First-principles data

Compound & Symmetry & Theory & Result \\
\hline
La2HfN2Te2 & I4/mmm & HSE06 & calculated least direct gap 1.24 eV; calculated band gap with spin-orbit coupling 1.02 eV; calculated least direct gap with spin-orbit coupling 1.02 eV \\
KNaZnS2 & C2/c & r²SCAN+rVV10 & electron mass (along [10−1]) 0.28 m_e; electron mass (along b) 0.30 m_e; electron mass (at 17° from [101]) 0.32 m_e \\
Ca3Nd2PuN6 & C2/m & r2SCAN & electron effective mass 6.30 m_e \\
YSc3Hf & P-1 & r2SCAN & states at the Fermi level per eV per atom of its element (Y 4d) 0.67; states at the Fermi level per eV per atom of its element (Sc 3d) 0.84; states at the Fermi level per eV per atom of its element (Hf 5d) 0.98 \\